Simulation summary

- TaSn2SSe5 (space group Cm), sheet, 2 layers: HSE12 computed bandgap 0.00 eV
- Sr6Pt2Pd, (10-10) film, about 13 Å thick (on the ordered crystal's own axes): hybrid DFT (HSE06) computed bandgap 0.00 eV
- ZnCdCaNAs (space group P2$_{1}$/m, no. 11): M06-2X (remark: doubtful: the cells may differ in a second way, such as a distortion that only some of them made, so their differences needn't come from the stated change) computed bandgap 2.89 eV
- RhCo intermetallic (space group P$\bar{3}$m1, no. 164), (11$\bar{2}$0) face, 7.8 Å film: HISS computed bandgap 0.00 eV